DFT results

vdW-DF predicts that bismuth on the lithium site (Bi_Li) in LiLa2FeO6 (R-3, no. 148) (substituted fraction x = 1/4) (remark: not the ground state; doubtful: it includes the strain energy of another functional's geometry) has a ΔE_sub of 4.26 eV.
HSE predicts that lead on the platinum site (Pb_Pt) in platinum ditelluride (P-3m1, no. 164) (substituted fraction x = 1/9) (remark: doubtful) has a ΔE_sub of 2.16 eV.